Relaxed structures from a DFT study of CHCC adsorbed on Al/Cu-terminated η2-CuAl(001) (axes b < c < a)

They can include metastable forms and reference structures, such as a clean host or a free molecule. Learned potentials proposed many of the starting structures, and made any amorphous part.

A slab (Al60C3Cu55H), relaxed in rev-vdW-DF2 with the first 80 atoms held:
119
Lattice="11.861 0 0 -5.7262 10.3872 0 0 0 27.5" pbc="T T F"
Al 3.222 1.439 6
Cu 5.719 1.651 6.026
Al -0.295 3.516 6
Cu 2.202 3.728 6.026
Al 8.048 5.594 6
Cu -1.315 5.806 6.026
Al 4.531 7.671 6
Cu 7.028 7.883 6.026
Al 1.013 9.749 6
Cu 3.511 9.961 6.026
Al 8.217 1.863 6.053
Al 4.699 3.94 6.053
Al 1.182 6.018 6.053
Al -2.335 8.095 6.053
Al 6.008 10.173 6.053
Cu 1.074 1.818 7.314
Cu 9.417 3.895 7.314
Cu 5.9 5.973 7.314
Cu 2.382 8.05 7.314
Cu -1.135 10.128 7.314
Cu 10.333 1.429 7.399
Cu 6.815 3.507 7.399
Cu 3.298 5.584 7.399
Cu -0.219 7.662 7.399
Cu -3.737 9.739 7.399
Al 5.745 1.694 8.638
Al 2.228 3.772 8.638
Al -1.29 5.849 8.638
Al 7.054 7.926 8.638
Al 3.536 10.004 8.638
Al 2.954 0.985 8.86
Al -0.563 3.063 8.86
Al 7.78 5.14 8.86
Al 4.263 7.217 8.86
Al 0.745 9.295 8.86
Al 0.163 0.276 9.083
Al 8.507 2.353 9.083
Al 4.989 4.431 9.083
Al 1.472 6.508 9.083
Al -2.046 8.586 9.083
Cu 7.436 0.541 10.321
Cu 3.919 2.618 10.321
Cu 0.401 4.696 10.321
Cu -3.116 6.773 10.321
Cu 5.227 8.851 10.321
Cu 4.834 0.152 10.406
Cu 1.317 2.229 10.406
Cu -2.201 4.307 10.406
Cu 6.143 6.384 10.406
Cu 2.625 8.462 10.406
Al 9.552 0.107 11.668
Cu 0.189 0.319 11.694
Al 2.686 0.531 11.72
Al 6.035 2.185 11.668
Cu 8.532 2.397 11.694
Al -0.832 2.608 11.72
Al 2.517 4.262 11.668
Cu 5.015 4.474 11.694
Al 7.512 4.686 11.72
Al -1 6.34 11.668
Cu 1.497 6.551 11.694
Al 3.995 6.763 11.72
Al -4.518 8.417 11.668
Cu -2.02 8.629 11.694
Al 0.477 8.841 11.72
Cu 7.404 0.486 12.982
Cu 3.886 2.564 12.982
Cu 0.369 4.641 12.982
Cu -3.148 6.718 12.982
Cu 5.195 8.796 12.982
Cu 4.802 0.097 13.067
Cu 1.284 2.175 13.067
Cu -2.233 4.252 13.067
Cu 6.111 6.33 13.067
Cu 2.593 8.407 13.067
Al 0.214 0.362 14.305
Al 8.557 2.44 14.305
Al 5.04 4.517 14.305
Al 1.523 6.595 14.305
Al -1.995 8.672 14.305
Al -1.256 5.915 14.513
Al 7.093 7.993 14.536
Al 3.587 10.084 14.53
Al 5.804 1.729 14.558
Al 2.202 3.818 14.565
Al 4.306 7.288 14.713
Al 0.8 9.305 14.724
Al 2.987 1.002 14.798
Al -0.563 3.134 14.765
Al 7.791 5.175 14.777
Cu 4.111 2.976 15.923
Cu 3.238 5.485 15.911
Cu -0.309 7.497 16.039
Cu 10.278 1.303 16.09
Cu -3.83 9.591 16.093
Cu 7.7 0.988 16.186
Cu 6.63 3.384 16.152
Cu 0.678 5.139 16.201
Cu -2.901 7.176 16.177
Cu 5.489 9.3 16.182
Al 0.649 1.057 17.141
Al 8.92 3.068 17.109
Al 1.893 7.198 17.099
Al -1.614 9.27 17.08
Cu 4.327 7.37 17.197
Cu 0.824 9.434 17.203
Cu -0.402 3.245 17.285
Cu 7.772 5.252 17.301
Al -1.547 5.45 17.283
Al 6.746 7.452 17.27
Al 3.294 9.616 17.297
Cu 3.063 1.109 17.362
Al 5.574 1.322 17.431
Al 2.193 3.654 17.555
Al 5.101 4.99 17.565
C 3.753 4.115 18.808
C 4.385 1.592 19.026
C 4.055 2.9 19.13
H 4.439 0.924 19.891

A slab (Al60C3Cu55H), relaxed in rev-vdW-DF2 with the first 80 atoms held:
119
Lattice="11.861 0 0 -5.7262 10.3872 0 0 0 27.5" pbc="T T F"
Al 3.222 1.439 6
Cu 5.719 1.651 6.026
Al -0.295 3.516 6
Cu 2.202 3.728 6.026
Al 8.048 5.594 6
Cu -1.315 5.806 6.026
Al 4.531 7.671 6
Cu 7.028 7.883 6.026
Al 1.013 9.749 6
Cu 3.511 9.961 6.026
Al 8.217 1.863 6.053
Al 4.699 3.94 6.053
Al 1.182 6.018 6.053
Al -2.335 8.095 6.053
Al 6.008 10.173 6.053
Cu 1.074 1.818 7.314
Cu 9.417 3.895 7.314
Cu 5.9 5.973 7.314
Cu 2.382 8.05 7.314
Cu -1.135 10.128 7.314
Cu 10.333 1.429 7.399
Cu 6.815 3.507 7.399
Cu 3.298 5.584 7.399
Cu -0.219 7.662 7.399
Cu -3.737 9.739 7.399
Al 5.745 1.694 8.638
Al 2.228 3.772 8.638
Al -1.29 5.849 8.638
Al 7.054 7.926 8.638
Al 3.536 10.004 8.638
Al 2.954 0.985 8.86
Al -0.563 3.063 8.86
Al 7.78 5.14 8.86
Al 4.263 7.217 8.86
Al 0.745 9.295 8.86
Al 0.163 0.276 9.083
Al 8.507 2.353 9.083
Al 4.989 4.431 9.083
Al 1.472 6.508 9.083
Al -2.046 8.586 9.083
Cu 7.436 0.541 10.321
Cu 3.919 2.618 10.321
Cu 0.401 4.696 10.321
Cu -3.116 6.773 10.321
Cu 5.227 8.851 10.321
Cu 4.834 0.152 10.406
Cu 1.317 2.229 10.406
Cu -2.201 4.307 10.406
Cu 6.143 6.384 10.406
Cu 2.625 8.462 10.406
Al 9.552 0.107 11.668
Cu 0.189 0.319 11.694
Al 2.686 0.531 11.72
Al 6.035 2.185 11.668
Cu 8.532 2.397 11.694
Al -0.832 2.608 11.72
Al 2.517 4.262 11.668
Cu 5.015 4.474 11.694
Al 7.512 4.686 11.72
Al -1 6.34 11.668
Cu 1.497 6.551 11.694
Al 3.995 6.763 11.72
Al -4.518 8.417 11.668
Cu -2.02 8.629 11.694
Al 0.477 8.841 11.72
Cu 7.404 0.486 12.982
Cu 3.886 2.564 12.982
Cu 0.369 4.641 12.982
Cu -3.148 6.718 12.982
Cu 5.195 8.796 12.982
Cu 4.802 0.097 13.067
Cu 1.284 2.175 13.067
Cu -2.233 4.252 13.067
Cu 6.111 6.33 13.067
Cu 2.593 8.407 13.067
Al 0.214 0.362 14.305
Al 8.557 2.44 14.305
Al 5.04 4.517 14.305
Al 1.523 6.595 14.305
Al -1.995 8.672 14.305
Al 5.8 1.769 14.521
Al 2.284 3.825 14.515
Al -1.27 5.924 14.515
Al 7.093 8.011 14.521
Al 3.522 9.979 14.599
Al 4.317 7.22 14.723
Al 0.722 9.343 14.723
Al 2.985 1.02 14.751
Al -0.518 3.14 14.806
Al 7.796 5.184 14.751
Cu 10.238 1.269 15.945
Cu 7.696 0.913 16.12
Cu 6.787 3.326 16.12
Cu 3.23 5.422 16.052
Cu -0.329 7.524 16.052
Cu 5.427 9.258 16.119
Cu -3.882 9.627 16.12
Cu 4.209 3.027 16.15
Cu 0.667 5.147 16.158
Cu -2.899 7.225 16.151
Al 5.432 5.106 17.126
Al 1.884 7.206 17.12
Al -1.669 9.299 17.126
Al 0.512 1.046 17.247
Al 9.011 3.032 17.247
Cu 4.355 7.33 17.219
Cu 0.799 9.431 17.219
Cu 3 1.155 17.265
Al 5.523 1.284 17.298
Al 2.085 3.432 17.32
Cu 7.907 5.263 17.265
Al -1.519 5.561 17.32
Al 6.801 7.534 17.299
Cu -0.358 3.412 17.427
Al 3.261 9.539 17.588
C 10.568 1.829 18.101
C 10.047 0.946 18.951
C 3.699 10.281 19.39
H 3.48 9.907 20.385

A slab (Al60C3Cu55H), relaxed in rev-vdW-DF2 with the first 80 atoms held:
119
Lattice="11.861 0 0 -5.7262 10.3872 0 0 0 27.5" pbc="T T F"
Al 3.222 1.439 6
Cu 5.719 1.651 6.026
Al -0.295 3.516 6
Cu 2.202 3.728 6.026
Al 8.048 5.594 6
Cu -1.315 5.806 6.026
Al 4.531 7.671 6
Cu 7.028 7.883 6.026
Al 1.013 9.749 6
Cu 3.511 9.961 6.026
Al 8.217 1.863 6.053
Al 4.699 3.94 6.053
Al 1.182 6.018 6.053
Al -2.335 8.095 6.053
Al 6.008 10.173 6.053
Cu 1.074 1.818 7.314
Cu 9.417 3.895 7.314
Cu 5.9 5.973 7.314
Cu 2.382 8.05 7.314
Cu -1.135 10.128 7.314
Cu 10.333 1.429 7.399
Cu 6.815 3.507 7.399
Cu 3.298 5.584 7.399
Cu -0.219 7.662 7.399
Cu -3.737 9.739 7.399
Al 5.745 1.694 8.638
Al 2.228 3.772 8.638
Al -1.29 5.849 8.638
Al 7.054 7.926 8.638
Al 3.536 10.004 8.638
Al 2.954 0.985 8.86
Al -0.563 3.063 8.86
Al 7.78 5.14 8.86
Al 4.263 7.217 8.86
Al 0.745 9.295 8.86
Al 0.163 0.276 9.083
Al 8.507 2.353 9.083
Al 4.989 4.431 9.083
Al 1.472 6.508 9.083
Al -2.046 8.586 9.083
Cu 7.436 0.541 10.321
Cu 3.919 2.618 10.321
Cu 0.401 4.696 10.321
Cu -3.116 6.773 10.321
Cu 5.227 8.851 10.321
Cu 4.834 0.152 10.406
Cu 1.317 2.229 10.406
Cu -2.201 4.307 10.406
Cu 6.143 6.384 10.406
Cu 2.625 8.462 10.406
Al 9.552 0.107 11.668
Cu 0.189 0.319 11.694
Al 2.686 0.531 11.72
Al 6.035 2.185 11.668
Cu 8.532 2.397 11.694
Al -0.832 2.608 11.72
Al 2.517 4.262 11.668
Cu 5.015 4.474 11.694
Al 7.512 4.686 11.72
Al -1 6.34 11.668
Cu 1.497 6.551 11.694
Al 3.995 6.763 11.72
Al -4.518 8.417 11.668
Cu -2.02 8.629 11.694
Al 0.477 8.841 11.72
Cu 7.404 0.486 12.982
Cu 3.886 2.564 12.982
Cu 0.369 4.641 12.982
Cu -3.148 6.718 12.982
Cu 5.195 8.796 12.982
Cu 4.802 0.097 13.067
Cu 1.284 2.175 13.067
Cu -2.233 4.252 13.067
Cu 6.111 6.33 13.067
Cu 2.593 8.407 13.067
Al 0.214 0.362 14.305
Al 8.557 2.44 14.305
Al 5.04 4.517 14.305
Al 1.523 6.595 14.305
Al -1.995 8.672 14.305
Al 5.795 1.763 14.521
Al 2.268 3.835 14.525
Al -1.248 5.928 14.534
Al 7.107 7.946 14.581
Al 3.516 10.014 14.615
Al -0.521 3.13 14.713
Al 7.833 5.155 14.732
Al 4.267 7.219 14.679
Al 2.979 1.026 14.759
Al 0.743 9.373 14.773
Cu 10.273 1.334 15.911
Cu 5.471 9.214 15.989
Cu 6.726 3.358 16.062
Cu 3.204 5.426 16.063
Cu -0.283 7.541 16.085
Cu -3.878 9.628 16.084
Cu 4.155 3.034 16.177
Cu 0.661 5.149 16.173
Cu -2.872 7.222 16.184
Cu 7.749 0.97 16.25
Al 8.929 3.033 17.123
Al 5.428 5.183 17.098
Al 1.95 7.283 17.121
Cu 4.355 7.374 17.115
Al -1.646 9.292 17.129
Cu -0.5 3.229 17.194
Cu 7.874 5.285 17.215
Cu 2.964 1.108 17.275
Al 5.5 1.292 17.286
Al 1.933 3.311 17.257
Al -1.528 5.481 17.305
Cu 0.909 9.469 17.297
Al 0.325 0.852 17.525
Al 6.904 7.608 17.608
Al 3.587 9.85 17.655
C 5.205 10.296 18.788
C 5.915 9.325 19.319
C 6.713 8.285 19.457
H 7.103 7.868 20.386

A slab (Al60C3Cu55H), relaxed in rev-vdW-DF2 with the first 80 atoms held:
119
Lattice="11.861 0 0 -5.7262 10.3872 0 0 0 27.5" pbc="T T F"
Al 3.222 1.439 6
Cu 5.719 1.651 6.026
Al -0.295 3.516 6
Cu 2.202 3.728 6.026
Al 8.048 5.594 6
Cu -1.315 5.806 6.026
Al 4.531 7.671 6
Cu 7.028 7.883 6.026
Al 1.013 9.749 6
Cu 3.511 9.961 6.026
Al 8.217 1.863 6.053
Al 4.699 3.94 6.053
Al 1.182 6.018 6.053
Al -2.335 8.095 6.053
Al 6.008 10.173 6.053
Cu 1.074 1.818 7.314
Cu 9.417 3.895 7.314
Cu 5.9 5.973 7.314
Cu 2.382 8.05 7.314
Cu -1.135 10.128 7.314
Cu 10.333 1.429 7.399
Cu 6.815 3.507 7.399
Cu 3.298 5.584 7.399
Cu -0.219 7.662 7.399
Cu -3.737 9.739 7.399
Al 5.745 1.694 8.638
Al 2.228 3.772 8.638
Al -1.29 5.849 8.638
Al 7.054 7.926 8.638
Al 3.536 10.004 8.638
Al 2.954 0.985 8.86
Al -0.563 3.063 8.86
Al 7.78 5.14 8.86
Al 4.263 7.217 8.86
Al 0.745 9.295 8.86
Al 0.163 0.276 9.083
Al 8.507 2.353 9.083
Al 4.989 4.431 9.083
Al 1.472 6.508 9.083
Al -2.046 8.586 9.083
Cu 7.436 0.541 10.321
Cu 3.919 2.618 10.321
Cu 0.401 4.696 10.321
Cu -3.116 6.773 10.321
Cu 5.227 8.851 10.321
Cu 4.834 0.152 10.406
Cu 1.317 2.229 10.406
Cu -2.201 4.307 10.406
Cu 6.143 6.384 10.406
Cu 2.625 8.462 10.406
Al 9.552 0.107 11.668
Cu 0.189 0.319 11.694
Al 2.686 0.531 11.72
Al 6.035 2.185 11.668
Cu 8.532 2.397 11.694
Al -0.832 2.608 11.72
Al 2.517 4.262 11.668
Cu 5.015 4.474 11.694
Al 7.512 4.686 11.72
Al -1 6.34 11.668
Cu 1.497 6.551 11.694
Al 3.995 6.763 11.72
Al -4.518 8.417 11.668
Cu -2.02 8.629 11.694
Al 0.477 8.841 11.72
Cu 7.404 0.486 12.982
Cu 3.886 2.564 12.982
Cu 0.369 4.641 12.982
Cu -3.148 6.718 12.982
Cu 5.195 8.796 12.982
Cu 4.802 0.097 13.067
Cu 1.284 2.175 13.067
Cu -2.233 4.252 13.067
Cu 6.111 6.33 13.067
Cu 2.593 8.407 13.067
Al 0.214 0.362 14.305
Al 8.557 2.44 14.305
Al 5.04 4.517 14.305
Al 1.523 6.595 14.305
Al -1.995 8.672 14.305
Al 5.795 1.782 14.508
Al 2.304 3.835 14.484
Al 7.108 7.997 14.531
Al 3.584 10.069 14.518
Al -1.317 5.881 14.585
Al 2.98 1.023 14.737
Al -0.536 3.046 14.695
Al 7.778 5.215 14.771
Al 4.276 7.259 14.759
Al 0.793 9.396 14.831
Cu 0.612 5.024 15.92
Cu -0.279 7.553 15.899
Cu 10.243 1.268 16.067
Cu 4.172 3.066 16.129
Cu 6.763 3.37 16.079
Cu 3.167 5.443 16.093
Cu -3.8 9.578 16.085
Cu 7.694 0.968 16.206
Cu -2.785 7.199 16.249
Cu 5.454 9.248 16.183
Al 0.589 0.96 17.106
Al 8.982 3.101 17.137
Al 5.422 5.135 17.105
Cu 3.055 1.137 17.218
Al 5.489 1.319 17.244
Cu -0.456 3.185 17.188
Al 1.987 3.399 17.25
Cu 7.959 5.306 17.286
Cu 4.275 7.314 17.281
Al 6.822 7.52 17.29
Al 3.216 9.495 17.261
Al -1.694 9.217 17.405
Cu 0.792 9.448 17.399
Al 1.64 6.904 17.485
Al -1.249 5.546 17.606
C 0.12 6.451 18.788
C -0.576 8.943 19.06
C -0.214 7.647 19.153
H -0.63 9.617 19.919

A slab (Al60C3Cu55H), relaxed in rev-vdW-DF2 with the first 80 atoms held:
119
Lattice="11.861 0 0 -5.7262 10.3872 0 0 0 27.5" pbc="T T F"
Al 3.222 1.439 6
Cu 5.719 1.651 6.026
Al -0.295 3.516 6
Cu 2.202 3.728 6.026
Al 8.048 5.594 6
Cu -1.315 5.806 6.026
Al 4.531 7.671 6
Cu 7.028 7.883 6.026
Al 1.013 9.749 6
Cu 3.511 9.961 6.026
Al 8.217 1.863 6.053
Al 4.699 3.94 6.053
Al 1.182 6.018 6.053
Al -2.335 8.095 6.053
Al 6.008 10.173 6.053
Cu 1.074 1.818 7.314
Cu 9.417 3.895 7.314
Cu 5.9 5.973 7.314
Cu 2.382 8.05 7.314
Cu -1.135 10.128 7.314
Cu 10.333 1.429 7.399
Cu 6.815 3.507 7.399
Cu 3.298 5.584 7.399
Cu -0.219 7.662 7.399
Cu -3.737 9.739 7.399
Al 5.745 1.694 8.638
Al 2.228 3.772 8.638
Al -1.29 5.849 8.638
Al 7.054 7.926 8.638
Al 3.536 10.004 8.638
Al 2.954 0.985 8.86
Al -0.563 3.063 8.86
Al 7.78 5.14 8.86
Al 4.263 7.217 8.86
Al 0.745 9.295 8.86
Al 0.163 0.276 9.083
Al 8.507 2.353 9.083
Al 4.989 4.431 9.083
Al 1.472 6.508 9.083
Al -2.046 8.586 9.083
Cu 7.436 0.541 10.321
Cu 3.919 2.618 10.321
Cu 0.401 4.696 10.321
Cu -3.116 6.773 10.321
Cu 5.227 8.851 10.321
Cu 4.834 0.152 10.406
Cu 1.317 2.229 10.406
Cu -2.201 4.307 10.406
Cu 6.143 6.384 10.406
Cu 2.625 8.462 10.406
Al 9.552 0.107 11.668
Cu 0.189 0.319 11.694
Al 2.686 0.531 11.72
Al 6.035 2.185 11.668
Cu 8.532 2.397 11.694
Al -0.832 2.608 11.72
Al 2.517 4.262 11.668
Cu 5.015 4.474 11.694
Al 7.512 4.686 11.72
Al -1 6.34 11.668
Cu 1.497 6.551 11.694
Al 3.995 6.763 11.72
Al -4.518 8.417 11.668
Cu -2.02 8.629 11.694
Al 0.477 8.841 11.72
Cu 7.404 0.486 12.982
Cu 3.886 2.564 12.982
Cu 0.369 4.641 12.982
Cu -3.148 6.718 12.982
Cu 5.195 8.796 12.982
Cu 4.802 0.097 13.067
Cu 1.284 2.175 13.067
Cu -2.233 4.252 13.067
Cu 6.111 6.33 13.067
Cu 2.593 8.407 13.067
Al 0.214 0.362 14.305
Al 8.557 2.44 14.305
Al 5.04 4.517 14.305
Al 1.523 6.595 14.305
Al -1.995 8.672 14.305
Al 5.787 1.773 14.534
Al 7.104 7.996 14.521
Al 3.577 10.068 14.525
Al 2.281 3.792 14.581
Al -1.31 5.86 14.615
Al 3.008 1 14.732
Al -0.559 3.064 14.679
Al 0.788 9.362 14.713
Al 7.778 5.218 14.773
Al 4.288 7.258 14.758
Cu -0.279 7.567 15.911
Cu 0.645 5.059 15.989
Cu 10.239 1.272 16.063
Cu 6.751 3.386 16.085
Cu 3.157 5.473 16.083
Cu -3.826 9.591 16.063
Cu 7.697 0.995 16.173
Cu 4.162 3.068 16.183
Cu 5.464 9.266 16.177
Cu -2.803 7.202 16.251
Al 0.603 1.029 17.098
Al 8.985 3.128 17.121
Cu -0.47 3.219 17.116
Al 5.389 5.137 17.13
Al -1.623 9.266 17.123
Cu 3.048 1.131 17.215
Cu 0.809 9.463 17.194
Al 5.507 1.327 17.305
Cu 7.944 5.315 17.297
Cu 4.273 7.341 17.275
Al 6.809 7.524 17.285
Al 3.242 9.544 17.258
Al 1.636 7.085 17.523
Al 2.079 3.454 17.608
Al -1.237 5.696 17.655
C 0.382 6.144 18.788
C 1.092 5.173 19.318
C 1.89 4.133 19.456
H 2.278 3.716 20.386
